* Cu₂Bi₂TiO₄SeS (Cmcm, No. 63): MACE-MPA-0 (machine-learned potential) enthalpy of formation -1.2 eV atom⁻¹
* Ga₃B₂As₅ (Imm2, No. 44): GGA-PBEsol enthalpy of formation -0.1 eV atom⁻¹